Relaxed structures from a DFT study of interstitial In near the interface of amorphous Al2O3 on amorphous InGaZn4O7

They can include metastable forms and reference structures, such as a clean host or a free molecule. Learned potentials proposed many of the starting structures, and made any amorphous part.

A periodic cell (Al52Ga11In12O155Zn44, charge +1), relaxed in r2SCAN:
274
Lattice="11 0 0 0 11 0 0 0 25.5228" pbc="T T T"
O 2.17 0.306 0.086
Zn 0.521 1.305 0.139
Al 3.603 1.348 0.095
O 5.524 3.874 0.134
Zn 3.587 4.346 0.06
O 8.57 7.805 0.084
Zn 2.409 6.876 0.211
Al 10.65 4.586 0.275
Ga 6.63 0.523 0.449
Zn 10.544 7.911 0.427
Zn 5.112 8.613 0.371
O 7.003 9.757 0.541
In 7.561 5.884 0.57
O 3.232 8.798 0.76
Zn 8.606 2.301 1.363
O 3.032 5.597 1.444
O 6.036 7.216 1.463
O 3.99 1.898 1.738
O 10.379 1.504 1.792
O 7.792 4.029 1.949
In 7.833 8.533 2.036
O 6.874 1.337 2.074
O 10.794 4.473 2.072
O 0.889 7.66 2.077
In 5.793 3.187 2.24
Zn 1.307 5.749 2.445
Zn 4.538 6.416 2.431
O 8.771 6.706 2.389
Zn 2.479 8.806 2.612
Zn 10.838 10.89 2.753
O 9.633 9.373 2.953
Ga 3.039 1.072 3.111
Zn 0.16 2.771 3.129
O 1.807 10.624 3.083
O 4.887 4.722 3.361
In 9.036 4.985 3.395
Zn 10.663 7.757 3.59
O 7.043 9.624 3.638
O 1.942 2.451 3.71
O 3.891 7.851 3.659
Zn 6.439 0.575 3.875
O 4.461 0.45 4.083
O 1.696 5.484 4.343
O 6.447 2.543 4.425
Zn 5.535 8.632 4.418
In 3.123 4 4.636
Ga 8.767 9.987 4.584
O 9.957 3.469 4.678
O 10.429 0.092 4.806
Zn 5.744 5.566 4.962
O 9.986 6.414 4.999
O 1.102 8.313 4.959
Zn 1.193 10.247 5.037
O 7.693 5.172 5.081
Zn 2.858 7.156 5.257
O 7.867 0.331 5.545
O 6.422 7.266 5.611
In 7.892 3.236 5.718
In 0.259 4.846 5.759
In 4.919 2.582 5.943
O 4.029 5.517 5.913
Ga 8.214 6.926 5.891
O 8.996 8.685 5.86
Zn 4.12 10.884 5.884
O 5.339 9.518 6.101
O 2.316 -0.001 6.395
Zn 9.631 0.969 6.357
In 10.836 7.93 6.627
O 1.603 3.529 6.703
O 3.283 7.865 7.05
Zn 6.765 10.569 6.967
Zn 1.621 1.606 7.059
O 5.362 1.007 7.166
O 6.142 3.792 7.304
Zn 5.338 8.028 7.323
O 8.521 2.305 7.368
O 0.578 6.11 7.464
Zn 4.687 5.086 7.718
O 8.766 6.863 7.729
O 10.873 1.305 7.799
Zn 2.578 9.505 7.803
O 0.657 9.214 7.938
Zn 2.363 6.732 8.293
Ga 1.934 3.814 8.534
O 6.77 9.409 8.505
Zn 6.962 2.492 8.608
O 5.616 6.554 8.586
Zn 4.229 1.084 8.753
Zn 9.893 2.755 8.765
O 2.564 2.1 8.919
Zn 10.188 5.685 8.937
Zn 7.336 5.762 8.886
Zn 0.089 10.745 8.892
O 3.179 5.039 9.048
O 3.854 10.219 9.091
In 8.501 8.47 9.224
O 8.63 4.46 9.27
O 0.348 3.998 9.453
O 9.45 10.195 9.836
O 5.752 1.611 9.854
O 2.388 7.648 9.957
O 8.585 2.087 10.125
Zn 5.702 10.059 10.1
O 10.339 7.157 10.219
Zn 5.49 7.189 10.444
O 7.5 7.124 10.472
O 1.196 10.948 10.462
Ga 8.468 0.442 10.903
In 2.843 9.539 10.887
Ga 0.984 7.26 11.046
In 2.183 1.698 11.059
Ga 8.371 3.709 11.105
Zn 3.414 5.124 11.197
O 6.562 3.99 11.303
O 4.769 8.753 11.321
Ga 5.412 2.528 11.387
Zn 0.386 4.384 11.441
O 7.037 10.492 11.422
O 3.688 3.207 11.533
Zn 10.727 10.045 11.584
O 3.58 0.316 11.817
O 9.574 4.963 11.801
Zn 8.92 6.957 11.801
O 1.646 5.77 12.037
O 4.883 6.097 11.993
O 1.107 8.771 12.083
O 0.69 2.645 12.17
O 9.651 0.445 12.308
O 9.339 8.668 12.68
Zn 6.445 5.31 12.794
O 8.414 2.721 12.888
Zn 7.679 9.613 13.027
O 5.637 1.682 13.124
Zn 4.733 7.778 13.059
Ga 10.137 2.027 13.181
Al 4.166 0.547 13.434
O 7.982 6.24 13.612
Zn 9.63 5.266 13.788
Zn 10.94 8.562 13.754
O 2.966 7.54 13.871
Zn 4.285 3.292 14.039
Al 1.964 6.076 14.021
Ga 7.091 2.459 14.128
O 6.324 8.321 14.13
Zn 1.564 2.676 14.164
O 2.687 4.434 14.216
O 0.173 6.65 14.22
O 3.192 1.669 14.269
O 6.16 4.101 14.342
O 4.21 9.989 14.342
O 0.198 1.252 14.42
O 10.483 3.717 14.39
O 7.159 10.658 14.609
O 1.206 9.623 14.836
Al 2.831 8.928 14.941
Al 7.567 7.322 14.982
Al 5.761 9.764 15.276
Al 0.344 0.002 15.559
O 7.79 1.907 15.753
O 9.064 7.816 15.823
O 9.684 10.42 15.936
Al 8.106 0.196 15.964
O 4.323 5.713 15.988
O 1.784 6.014 15.973
O 4.557 3.259 16.139
Al 10.723 3.767 16.114
Al 2.933 4.449 16.132
Al 5.868 4.788 16.062
Al 0.142 6.711 16.055
O 6.822 6.378 16.244
O 1.463 3.258 16.25
O 5.292 0.163 16.561
O 10.065 5.408 16.578
O 3.171 8.418 16.584
O 6.392 8.919 16.708
O 7.362 4.152 16.982
Al 9.716 8.973 16.963
O 0.872 0.53 17.071
Al 4.802 1.797 17.093
O 0.314 8.194 17.07
O 9.826 2.847 17.247
Al 3.495 6.508 17.393
Al 1.58 2 17.527
Al 7.929 2.526 17.531
Al 8.499 5.385 17.523
O 7.718 0.065 17.716
Al 6.403 7.479 17.805
Al 1.906 8.659 17.829
O 3.253 1.55 17.93
O 3.047 4.741 17.913
Al 6.067 10.273 17.985
O 6.129 2.339 18.193
O 5.008 6.561 18.422
O 7.764 6.625 18.572
O 2.411 7.204 18.621
O 9.446 9.447 18.653
O 2.212 10.046 18.83
O 1.065 2.952 18.92
O 8.748 1.928 19.121
Al 10.166 3.09 19.102
O 9.146 4.592 19.077
O 5.946 8.838 19.072
Al 8.919 0.163 19.232
Al 3.31 0.361 19.241
O 5.067 0.152 19.329
Al 2.481 4.189 19.46
Al 5.719 3.109 19.707
O 6.431 4.703 20.044
Al 9.987 8.511 20.037
O 3.915 3.121 20.093
O 1.121 5.302 20.06
Al 8.168 5.64 20.137
Al 5.167 5.939 20.069
O 0.713 8.421 20.118
O 10.657 0.269 20.246
Al 2.004 6.967 20.325
Al 1.165 10.154 20.402
O 9.346 6.993 20.453
O 7.723 10.809 20.537
O 3.547 5.596 20.639
Al 5.001 8.662 20.559
O 2.418 0.446 20.776
Al 6.078 0.358 20.866
O 10.512 3.053 20.946
O 3.271 8.359 20.972
O 5.886 2.087 21.141
O 5.814 7.174 21.177
Al 0.559 4.38 21.419
O 9.509 9.198 21.618
Al 10.728 1.444 21.651
O 5.259 9.996 21.659
Al 4.236 2.646 21.832
O 8.334 5.579 22.006
O 2.164 3.773 22.064
O 1.804 6.649 22.14
Al 9.01 7.323 22.167
Al 8.393 10.497 22.193
O 0.943 10.063 22.337
O 9.207 1.148 22.483
Al 3.267 5.355 22.508
Al 2.333 0.323 22.562
Al 2.932 8.101 22.737
O 3.938 1.162 22.756
O 4.687 4.099 22.806
O 1.045 1.606 22.944
O 6.81 0.334 22.976
O 10.77 4.846 22.951
O 7.601 7.976 22.957
Al 5.942 7.252 23.055
O 4.174 6.865 23.167
Al 8.941 4.59 23.285
O 10.406 7.516 23.276
O 7.533 3.402 23.352
Al 10.604 9.332 23.361
Al 5.034 10.586 23.379
Al 7.872 1.683 23.498
O 3.226 9.872 23.503
Al 0.779 6.378 23.645
Al 1.637 3.256 23.775
O 8.957 9.984 23.861
Al 6.027 4.234 23.969
O 2.286 5.107 24.113
O 5.738 8.888 24.084
O 6.491 5.91 24.184
O 1.899 7.891 24.218
Al 7.684 8.929 24.496
O 2.987 2.715 24.785
Al 2.112 9.576 25.038
O 5.017 0.426 25.079
O 0.357 3.149 25.077
O 9.057 4.776 25.055
O 0.283 9.584 25.079
O 8 1.5 25.224
O 0.355 6.152 25.433

A periodic cell (Al52Ga11In12O155Zn44, charge +2, net moment 1 μB), relaxed in r2SCAN:
274
Lattice="11 0 0 0 11 0 0 0 25.5228" pbc="T T T"
Zn 0.4 0.966 0.089
O 5.52 3.807 0.124
O 8.627 7.827 0.147
Al 3.631 1.365 0.161
Al 10.638 4.416 0.215
O 2.271 0.27 0.284
Zn 10.577 8.023 0.326
Ga 6.707 0.575 0.511
Zn 5.247 8.878 0.453
In 7.659 5.884 0.637
O 7.093 9.81 0.589
O 3.353 8.746 0.748
O 3.051 5.697 1.349
Zn 8.698 2.291 1.448
O 6.122 7.296 1.385
O 10.456 1.474 1.825
O 3.947 2.01 1.801
Zn 1.083 6.049 1.807
O 7.851 3.992 2.031
O 10.937 4.383 1.998
O 0.735 7.918 1.988
In 7.848 8.492 2.111
O 6.925 1.365 2.158
In 5.852 3.219 2.258
Zn 4.577 6.726 2.327
O 8.764 6.599 2.506
Zn 2.404 8.886 2.556
Zn 10.796 10.871 2.847
O 9.569 9.384 3.018
Ga 3.084 0.941 3.097
Zn 0.272 2.753 3.13
In 2.953 4.374 3.09
O 4.977 4.971 3.131
O 1.737 10.655 3.142
In 8.969 4.851 3.634
Zn 10.531 7.684 3.558
O 3.812 7.95 3.632
O 6.985 9.603 3.637
O 4.438 0.043 3.92
Zn 6.319 0.631 3.909
O 2.258 2.493 3.912
O 1.752 5.651 4.219
O 5.656 2.62 4.404
Zn 5.401 8.816 4.45
Ga 8.679 10.031 4.599
O 10.231 3.408 4.671
O 10.308 0.165 4.833
Zn 5.654 5.573 4.878
O 0.88 8.355 4.918
O 9.87 6.365 5.063
Zn 2.59 7.285 5.067
O 7.551 4.956 5.248
Zn 1.029 10.268 5.232
O 7.677 0.435 5.425
O 6.306 7.261 5.526
In 3.659 2.953 5.638
In 0.466 4.82 5.677
Zn 4.26 0.121 5.87
Ga 8.085 6.845 5.917
O 8.78 8.726 5.922
Zn 9.519 1.464 6.05
O 4.258 4.878 6.011
In 6.752 3.131 6.132
O 5.357 9.648 6.228
O 2.384 0.117 6.301
In 10.662 7.886 6.631
O 1.787 3.434 6.734
O 3.227 7.764 6.84
O 4.837 1.744 6.861
Zn 7.066 10.339 6.895
Zn 5.241 8.024 7.24
Zn 1.517 1.465 7.298
O 8.277 2.348 7.258
O 0.583 6.084 7.396
O 0.632 9.406 7.587
Zn 2.602 9.485 7.647
O 10.689 1.383 7.725
O 8.74 6.836 7.729
Zn 4.665 5.08 7.908
O 6.261 4.016 8.012
Zn 2.341 6.712 8.201
O 5.577 6.688 8.547
Zn 4.226 1.141 8.619
Ga 1.951 3.8 8.592
O 6.891 9.542 8.572
Zn 9.766 2.813 8.675
Zn 7.283 5.605 8.837
Zn 10.976 10.751 8.78
Zn 7.04 2.458 8.892
Zn 10.21 5.66 8.921
O 3.86 10.254 8.93
O 2.532 2.085 8.987
O 3.123 5.085 9.127
In 8.477 8.395 9.286
O 0.357 3.994 9.445
O 8.733 4.424 9.358
O 2.276 7.768 9.77
O 5.701 1.413 9.88
O 9.493 10.113 9.861
Zn 5.728 10.171 10.1
O 8.577 2.025 10.152
O 10.353 7.143 10.188
O 1.182 10.939 10.328
Zn 5.515 7.223 10.41
O 7.501 6.992 10.467
In 2.856 9.571 10.749
Ga 8.518 0.366 10.931
Ga 1.014 7.267 10.991
In 2.146 1.663 11.077
Ga 8.413 3.674 11.163
Zn 3.447 5.08 11.246
O 6.575 3.878 11.312
O 4.761 8.786 11.251
Ga 5.398 2.428 11.395
Zn 0.402 4.386 11.421
O 3.703 3.161 11.539
Zn 10.793 10.02 11.528
O 7.089 10.431 11.469
O 3.541 0.287 11.822
Zn 8.932 6.902 11.807
O 9.601 4.943 11.855
O 1.675 5.784 11.997
O 4.915 6.105 11.96
O 1.168 8.764 12.046
O 0.699 2.65 12.19
O 9.735 0.411 12.301
O 9.367 8.61 12.67
Zn 6.443 5.27 12.771
O 8.435 2.66 12.906
Zn 4.736 7.804 13.006
O 5.638 1.614 13.137
Zn 7.722 9.554 13.066
Ga 10.164 1.996 13.2
Al 4.145 0.503 13.441
O 7.973 6.195 13.631
Zn 10.989 8.539 13.708
Zn 9.638 5.25 13.824
O 2.994 7.508 13.868
Zn 4.297 3.253 14.038
Al 1.979 6.058 14.011
Ga 7.095 2.414 14.131
O 6.32 8.284 14.143
Zn 1.575 2.663 14.172
O 2.709 4.417 14.206
O 0.191 6.629 14.217
O 3.195 1.641 14.284
O 6.172 4.063 14.338
O 0.22 1.228 14.445
O 10.488 3.689 14.408
O 4.218 9.953 14.354
O 7.185 10.609 14.636
O 1.224 9.583 14.839
Al 2.848 8.882 14.949
Al 7.563 7.282 14.992
Al 5.771 9.728 15.284
Al 0.366 10.962 15.565
O 7.792 1.876 15.77
O 9.05 7.795 15.839
Al 8.125 0.168 15.979
O 4.35 5.687 16.012
O 1.795 5.976 15.969
Al 0.159 6.68 16.049
O 9.705 10.397 15.965
O 4.575 3.235 16.14
Al 10.731 3.748 16.125
Al 2.946 4.435 16.128
Al 5.886 4.75 16.064
O 1.475 3.24 16.257
O 6.854 6.34 16.285
O 5.301 0.138 16.574
O 10.07 5.39 16.588
O 3.182 8.359 16.592
O 6.367 8.881 16.736
O 7.374 4.123 17.002
Al 9.727 8.938 16.972
O 0.901 0.489 17.079
Al 4.825 1.778 17.093
O 0.321 8.153 17.074
O 9.835 2.83 17.264
Al 3.532 6.479 17.415
Al 1.594 1.967 17.513
Al 7.946 2.504 17.543
Al 8.49 5.386 17.523
O 7.723 0.034 17.734
Al 6.412 7.454 17.843
Al 1.913 8.594 17.833
O 3.274 1.552 17.942
O 3.062 4.708 17.922
Al 6.073 10.235 17.991
O 6.137 2.329 18.215
O 5.023 6.536 18.475
O 7.786 6.62 18.61
O 2.436 7.151 18.638
O 9.455 9.417 18.67
O 2.258 9.997 18.799
O 1.066 2.913 18.915
O 8.785 1.89 19.142
Al 10.174 3.087 19.107
O 9.154 4.583 19.096
O 5.963 8.817 19.118
Al 8.919 0.122 19.227
Al 3.341 0.32 19.203
O 5.093 0.132 19.324
Al 2.439 4.118 19.421
Al 5.712 3.131 19.707
O 3.902 3.163 20.145
O 6.433 4.712 20.089
O 1.164 5.256 20.106
Al 5.172 5.951 20.139
O 0.732 8.37 20.058
Al 10.01 8.496 20.057
Al 8.185 5.636 20.161
O 10.724 0.208 20.275
Al 2.04 6.928 20.343
Al 1.243 10.081 20.363
O 9.363 6.992 20.516
Al 5.006 8.675 20.606
O 7.745 10.789 20.564
O 2.481 0.398 20.745
O 3.56 5.655 20.747
Al 6.094 0.361 20.845
O 10.545 3.058 20.969
O 3.266 8.386 20.979
O 5.896 2.09 21.132
O 5.781 7.19 21.277
Al 0.556 4.404 21.489
Al 10.729 1.426 21.601
O 9.582 9.217 21.656
O 5.275 10.028 21.688
Al 4.292 2.662 21.86
O 8.32 5.578 22.04
O 2.107 3.777 22.212
O 1.768 6.685 22.191
Al 9.033 7.301 22.231
Al 8.409 10.499 22.22
O 1.169 9.794 22.284
Al 2.436 0.243 22.509
O 9.239 1.148 22.491
Al 3.245 5.39 22.553
Al 2.732 8.259 22.703
O 3.972 1.179 22.772
O 4.684 4.132 22.847
O 1.07 1.414 22.879
O 6.849 0.354 23.024
O 10.743 4.891 22.996
O 7.636 7.981 23.01
Al 5.944 7.314 23.131
O 7.527 3.386 23.343
Al 8.933 4.571 23.296
O 4.111 7.018 23.31
Al 10.656 9.354 23.302
O 10.413 7.546 23.377
Al 5.104 10.622 23.419
Al 7.924 1.685 23.544
O 3.281 9.915 23.578
Al 1.581 2.965 23.751
Al 0.796 6.391 23.759
O 9.002 9.997 23.878
Al 6.058 4.245 23.987
O 5.81 8.959 24.121
O 2.39 5.266 24.2
O 6.464 5.932 24.243
O 1.823 7.96 24.309
Al 7.744 8.951 24.542
O 2.953 2.671 24.793
O 0.275 2.947 24.976
O 0.337 9.855 24.99
O 9.017 4.679 25.074
Al 2.18 9.604 25.105
O 5.071 0.462 25.156
Zn 3.231 6.913 25.186
O 8.076 1.534 25.275
Zn 3.62 4.318 25.475
O 0.262 6.06 25.475

A periodic cell (Al52Ga11In12O155Zn44, charge +2, net moment 1 μB), relaxed in r2SCAN:
274
Lattice="11 0 0 0 11 0 0 0 25.5228" pbc="T T T"
O 2.177 0.318 0.088
Zn 0.495 1.283 0.059
Al 3.602 1.363 0.06
O 5.535 3.926 0.125
Zn 3.579 4.359 0.056
Zn 2.443 6.847 0.13
O 8.533 7.774 0.125
Al 10.655 4.615 0.258
Zn 10.537 7.944 0.41
Zn 5.106 8.643 0.369
Ga 6.642 0.544 0.452
In 7.496 5.875 0.51
O 6.99 9.772 0.548
O 3.228 8.798 0.742
Zn 8.607 2.382 1.327
O 3.009 5.615 1.448
O 6.036 7.208 1.476
O 10.376 1.566 1.747
O 3.976 1.942 1.705
O 7.772 4.119 1.965
O 6.881 1.397 2.076
O 10.799 4.542 2.063
O 0.836 7.727 2.077
In 7.786 8.555 2.054
In 5.766 3.219 2.194
Zn 1.279 5.852 2.438
Zn 4.497 6.465 2.421
Zn 2.418 8.866 2.55
O 8.876 6.875 2.606
Zn 10.778 10.961 2.741
O 9.544 9.509 2.916
Ga 3.014 1.05 3.031
Zn 0.212 2.818 3.025
O 1.732 10.665 3.058
O 4.848 4.741 3.346
In 9.046 5.045 3.414
Zn 10.508 7.812 3.537
O 3.822 7.881 3.638
O 6.964 9.651 3.65
O 1.976 2.461 3.692
Zn 6.341 0.587 3.822
O 4.411 0.331 3.945
O 1.746 5.564 4.378
Zn 5.466 8.653 4.434
O 6.332 2.57 4.463
In 3.114 4.007 4.498
O 10.041 3.453 4.575
Ga 8.698 10.025 4.572
O 10.357 0.123 4.848
Zn 5.811 5.49 4.911
O 0.923 8.364 4.913
Zn 1.117 10.287 5.035
O 9.969 6.341 5.093
Zn 2.62 7.324 5.12
O 7.707 5.011 5.155
In 8.127 2.943 5.438
O 7.812 0.402 5.532
O 6.374 7.205 5.546
Zn 4.125 0.027 5.795
In 0.29 4.824 5.788
O 8.912 8.657 5.783
Ga 8.175 6.861 5.892
O 4.299 4.862 6.054
O 5.252 9.54 6.122
In 5.183 2.898 6.236
O 2.318 10.99 6.341
Zn 9.636 0.847 6.499
In 10.726 7.903 6.635
O 1.66 3.492 6.686
O 3.257 7.676 6.908
Zn 6.69 10.617 6.956
O 5.24 1.071 7.103
Zn 1.623 1.553 7.12
O 8.525 2.328 7.32
Zn 5.32 8.035 7.297
O 0.547 6.095 7.481
O 8.738 6.883 7.726
Zn 2.642 9.426 7.672
O 6.156 3.874 7.832
O 0.704 9.201 7.824
O 10.882 1.266 7.878
Zn 4.651 5.108 8.026
Zn 2.274 6.741 8.289
Ga 1.932 3.791 8.543
O 6.772 9.49 8.498
O 5.631 6.652 8.59
Zn 4.214 1.031 8.772
Zn 7.08 2.461 8.768
Zn 9.897 2.769 8.758
Zn 7.313 5.662 8.831
O 2.583 2.087 8.919
Zn 0.151 10.649 8.909
Zn 10.19 5.683 8.981
O 3.841 10.154 9.009
O 3.083 5.068 9.139
In 8.437 8.468 9.243
O 8.684 4.443 9.309
O 0.358 3.969 9.46
O 9.488 10.149 9.819
O 5.766 1.448 9.888
O 2.378 7.674 9.922
O 8.586 2.055 10.123
Zn 5.723 10.13 10.128
O 10.373 7.152 10.236
O 7.525 7.061 10.464
Zn 5.54 7.224 10.467
O 1.228 10.934 10.471
Ga 8.525 0.398 10.903
In 2.87 9.534 10.851
In 2.193 1.69 11.083
Ga 8.398 3.697 11.138
Ga 1.018 7.255 11.06
O 6.573 3.933 11.289
Zn 3.428 5.103 11.271
O 4.794 8.779 11.318
Ga 5.427 2.462 11.382
Zn 0.407 4.384 11.449
O 7.124 10.412 11.423
O 3.72 3.182 11.512
Zn 10.765 10.015 11.606
O 3.628 0.312 11.78
O 9.599 4.952 11.824
Zn 8.949 6.947 11.801
O 4.913 6.101 11.986
O 1.669 5.768 12.052
O 1.157 8.761 12.099
O 0.713 2.649 12.183
O 9.715 0.447 12.289
O 9.383 8.653 12.686
Zn 6.461 5.283 12.782
O 8.43 2.691 12.883
O 5.664 1.644 13.122
Zn 4.75 7.785 13.058
Zn 7.72 9.583 13.059
Ga 10.16 2.025 13.193
Al 4.185 0.527 13.416
O 7.991 6.228 13.608
Zn 9.649 5.272 13.807
Zn 10.974 8.546 13.771
O 2.991 7.53 13.881
Zn 4.3 3.274 14.043
Al 1.986 6.072 14.041
Ga 7.105 2.438 14.127
O 6.342 8.314 14.13
O 3.199 1.657 14.224
Zn 1.575 2.671 14.181
O 2.702 4.426 14.22
O 0.195 6.636 14.239
O 6.171 4.081 14.335
O 4.227 9.978 14.333
O 0.213 1.246 14.434
O 10.481 3.704 14.397
O 7.18 10.652 14.612
O 1.226 9.62 14.846
Al 2.85 8.924 14.942
Al 7.578 7.308 14.981
Al 5.777 9.76 15.272
Al 0.355 10.993 15.57
O 7.803 1.902 15.753
O 9.069 7.808 15.825
O 9.696 10.411 15.941
Al 8.122 0.192 15.968
O 4.338 5.7 15.99
O 1.812 6.014 15.991
O 4.559 3.243 16.131
Al 10.724 3.754 16.12
Al 2.953 4.434 16.139
Al 5.881 4.778 16.057
Al 0.164 6.698 16.074
O 6.835 6.366 16.245
O 1.469 3.255 16.255
O 5.298 0.159 16.555
O 10.076 5.399 16.583
O 3.187 8.418 16.586
O 6.401 8.916 16.707
O 7.368 4.142 16.985
Al 9.721 8.963 16.966
O 0.876 0.524 17.084
Al 4.805 1.788 17.094
O 0.321 8.19 17.074
O 9.83 2.835 17.256
Al 3.493 6.506 17.384
Al 1.578 1.998 17.536
Al 7.93 2.516 17.536
Al 8.5 5.384 17.52
O 7.721 0.071 17.719
Al 6.406 7.478 17.803
Al 1.916 8.662 17.823
O 3.255 1.552 17.93
O 3.06 4.734 17.918
Al 6.072 10.269 17.976
O 6.127 2.337 18.196
O 5.005 6.57 18.419
O 7.765 6.623 18.573
O 2.409 7.203 18.615
O 9.447 9.448 18.655
O 2.215 10.043 18.834
O 1.064 2.952 18.929
O 8.743 1.93 19.133
Al 10.162 3.091 19.106
O 9.148 4.595 19.08
O 5.956 8.841 19.072
Al 8.92 0.164 19.234
Al 3.308 0.362 19.237
O 5.064 0.147 19.32
Al 2.475 4.19 19.457
Al 5.714 3.115 19.705
O 6.425 4.708 20.048
Al 9.985 8.518 20.041
O 3.909 3.125 20.098
O 1.116 5.307 20.056
Al 8.165 5.644 20.132
Al 5.16 5.946 20.062
O 0.709 8.424 20.125
O 10.659 0.271 20.25
Al 1.996 6.973 20.315
Al 1.167 10.156 20.397
O 9.339 7.003 20.458
Al 4.996 8.673 20.548
O 7.724 10.811 20.544
O 3.541 5.606 20.64
Al 6.075 0.358 20.842
O 2.42 0.456 20.775
O 10.505 3.058 20.958
O 3.267 8.372 20.965
O 5.881 2.084 21.139
O 5.802 7.184 21.175
Al 0.548 4.392 21.415
O 9.509 9.208 21.629
Al 10.725 1.445 21.653
O 5.263 10.004 21.657
Al 4.236 2.643 21.826
O 8.328 5.584 22.007
O 2.146 3.791 22.074
O 1.792 6.659 22.135
Al 8.998 7.329 22.167
Al 8.38 10.497 22.203
O 0.949 10.065 22.337
O 9.21 1.143 22.497
Al 3.257 5.369 22.497
Al 2.334 0.328 22.558
Al 2.919 8.12 22.721
O 3.935 1.172 22.769
O 4.673 4.103 22.795
O 6.81 0.337 22.995
O 1.04 1.605 22.963
O 10.764 4.861 22.954
Al 5.925 7.273 23.037
O 7.593 7.981 22.962
O 4.158 6.884 23.17
O 7.528 3.409 23.345
Al 8.941 4.593 23.276
O 10.385 7.53 23.288
Al 10.595 9.345 23.346
Al 5.04 10.599 23.374
Al 7.869 1.69 23.494
O 3.231 9.883 23.501
Al 0.759 6.401 23.63
Al 1.63 3.269 23.77
Al 6.018 4.24 23.932
O 8.945 9.979 23.879
O 2.29 5.137 24.121
O 6.468 5.918 24.149
O 5.737 8.895 24.089
O 1.877 7.918 24.201
Al 7.674 8.922 24.505
O 2.991 2.739 24.769
Al 2.108 9.589 25.022
O 5.027 0.441 25.085
O 0.359 3.168 25.078
O 9.045 4.778 25.059
O 0.276 9.624 25.069
O 8 1.531 25.226
O 0.351 6.182 25.424
